DFT results

crystal & space group & method & remark & theoretical band gap [eV] \\
\hline
BaCo2SbAsO8 & R3 & GGA-PBE & doubtful: the gap is so narrow that the bands may be crossed or inverted & 0.0 \\